crystal & symmetry & case & method & remark & result \\
\hline
InP & F4̄3m & ordered Mg-for-In substitution (1 per 8 In sites), neutral In₇MgP₈ supercell, space group F4̄3m, uniaxial tension along [111], all other stress components relaxed & HSE06 on r2SCAN geometries & not checked against measurements; a rough estimate, from a coarse k-mesh; earlier instabilities weren't tested & ideal tensile strength (estimated at r2SCAN's peak strain) 12.2 GPa \\
diamond(111), with one H on each top C atom & - & etch step (*C)3CH + HCl(g) → (*C)3CCl + H2(g) (HCl replacing H), 0.88 nm² cell & HSE06-D3(BJ)//r2SCAN+rVV10 with a CCSD(T) cluster correction & r2SCAN+rVV10 missed its lab check on barriers; the saddle may be that of another motion & activation barrier (from the adsorbed state) 3.51 eV; transition-state energy (relative to the separated reactants) 3.37 eV; reverse barrier (from the adsorbed products) 2.78 eV; overall barrier (largest rise from any state to a later one, desorption included) 3.51 eV \\
PtAl₂ & Fm3̄m & fluorite, under uniaxial compressive stress in the [111] direction & r2SCAN meta-GGA & past the first instability in r2SCAN & shortest Al-Al distance (among the unstrained crystal's neighbours, at the highest stress) 2.64 Å; longest Al-Al distance (among the unstrained crystal's neighbours, at the highest stress) 3.36 Å; shortest Pt-Al distance (among the unstrained crystal's neighbours, at the highest stress) 2.4 Å; longest Pt-Al distance (among the unstrained crystal's neighbours, at the highest stress) 2.60 Å \\
non-crystalline In-Zn oxide of metal composition In:Zn = 1:1 & - & O atom (bonded to 1 In and 3 Zn; 2.96 Å from the defect) at an O vacancy (charge 0; the missing O was bonded to 4 In; nearest metals In at 1.4 Å, In at 2.0 Å, In at 2.4 Å, In at 2.5 Å and Zn at 3.3 Å) & r2SCAN meta-GGA & not checked against measurements; a learned potential made the glass; with the core hole its sign may differ & initial-state O 1s binding-energy shift (relative to its element's mean in the defect-free film) 0.61 eV; initial-state O 1s binding-energy shift (relative to the same atom without the defect) 0.16 eV \\
dissociation of adsorbed BH₃ into adsorbed BH₂ and H on N(CH₃)₂-precovered Mo(110) (2.7 N(CH₃)₂ per nm²) & - & slab cell with a surface area of 1.12 nm² & harmonic transition-state theory on RPBE//rev-vdW-DF2 & any barrier to entering the layer is left out & log10 of the reaction probability per collision from the gas (300 °C, if the layer doesn't block it) 0.0 \\
the gas-phase oxygen transfer IrCl(CO)2 + N2O → IrOCl(CO)2 + N2 & - & - & transition-state theory with Eckart tunneling on PBE0-D3(BJ)//ωB97X-D3(BJ) & the same calculation in ωB97M-V missed its lab check on rates; part of the path wasn't followed, so the barrier may be higher; needs a change of spin, so may be far slower; strong spin-orbit coupling is left out; a far lower saddle may exist & log10 of the rate constant in cm³ molecule⁻¹ s⁻¹ (100 °C, singlet path, high-pressure limit) -28.5; log10 of the rate constant in cm³ molecule⁻¹ s⁻¹ (200 °C, singlet path, high-pressure limit) -25.2; log10 of the rate constant in cm³ molecule⁻¹ s⁻¹ (300 °C, singlet path, high-pressure limit) -23.0; log10 of the rate constant in cm³ molecule⁻¹ s⁻¹ (400 °C, singlet path, high-pressure limit) -21.5 \\
the aqueous cleavage of the Si-O bond of SiF3-OSiH3 (a cluster model of SiO2) by water & - & 4 further explicit waters, in pure water, associative path & PBE0-D3(BJ)/SMD//B3LYP-D4 & this method missed its lab check & Gibbs energy of the reactant complex relative to the separated reactants (25 °C) 29.4 kJ/mol; Gibbs energy of the first transition state relative to the separated reactants (Si-O forms, 25 °C) 34.8 kJ/mol; Gibbs energy of the first intermediate relative to the separated reactants (adduct, 25 °C) 12.0 kJ/mol; Gibbs energy of the second intermediate relative to the separated reactants (adduct, 25 °C) 6.6 kJ/mol; Gibbs energy of the third transition state relative to the separated reactants (Si-O breaks and H transfer, 25 °C) 36.6 kJ/mol; Gibbs energy of the product complex relative to the separated reactants (25 °C) 15.0 kJ/mol \\
amorphous 2:1:2 indium-gallium-zinc oxide & - & Zn atom (bonded to 4 O; 3.63 Å from the defect) at an O vacancy (charge +2; the missing O was bonded to 1 In, 1 Ga and 1 Zn; nearest metals Ga at 1.9 Å, Zn at 2.0 Å, In at 2.6 Å, Ga at 3.3 Å and Ga at 3.3 Å) & HSE06 on r2SCAN geometries & such values missed their lab check; a learned potential made the glass; includes a lasting rearrangement of the glass & quadrupole coupling C_Q of ⁶⁷Zn 25.4 MHz \\
reaction of aqueous HF plus H₃O⁺ that breaks the Ti–N bond in a TiF₃-NHTi(OH)₃ cluster representing the oxidized surface of titanium nitride & - & 3 extra explicit H2O, [preassociated etchant] = 1 M, via initial coordination of the entering group to the metal & PBE0-D3(BJ)/SMD//B3LYP-D4 & this method missed its lab check; includes the metal's uptake of water; the metal may hold too few waters; forms with a further bridge, which can be much lower, were left out & Gibbs energy of the reactant complex relative to the separated reactants (25 °C) -63.9 kJ/mol; Gibbs energy of the first transition state relative to the separated reactants (Ti-F forms, 25 °C) -50.1 kJ/mol; Gibbs energy of the first intermediate relative to the separated reactants (with the bond whole and a new group other than water on the metal, 25 °C) -55.9 kJ/mol; Gibbs energy of the second intermediate relative to the separated reactants (with the bond whole and a new group other than water on the metal, 25 °C) -100.8 kJ/mol; Gibbs energy of the third transition state relative to the separated reactants (Ti-N breaks and H transfer, 25 °C) -62.9 kJ/mol; Gibbs energy of the product complex relative to the separated reactants (25 °C) -178.3 kJ/mol \\
Ge on Si's site near the interface of SiO2 on Si0.75Ge0.25(001) strained to Si & - & 5.5 Å into the amorphous SiO2 from interface 2, at a site bonded to 4 O & HISS & one site in one model; shallow levels aren't counted & stable charge across the gap of Si0.75Ge0.25 0.00 e \\
CH₃CH₂OH adsorbed on Ru(0001) already carrying 4.9 C₂H₅ adsorbates per square nanometre & - & slab cell with a surface area of 1.02 nm² & optB88-vdW//rev-vdW-DF2 & the same calculation in rev-vdW-DF2 missed its lab check on clean surfaces; the layer has a lower arrangement that the search missed; the search may have missed a lower arrangement of the layer & adsorption energy (negative if bound) -0.70 eV; change in adsorption energy from the clean surface (positive if weaker) 0.18 eV \\
zircon-type HfSiO₄ & - & diffusion of interstitial Pt, path: the lowest for long-range travel along one line, charge 0 & DFT (PBEsol) & not checked against measurements & lowest principal value of the saddle's elastic dipole less the ground state's orientation average (positive if it expands the crystal) -0.5 eV; middle principal value of the saddle's elastic dipole less the ground state's orientation average (positive if it expands the crystal) 0.2 eV; highest principal value of the saddle's elastic dipole less the ground state's orientation average (positive if it expands the crystal) 5.4 eV \\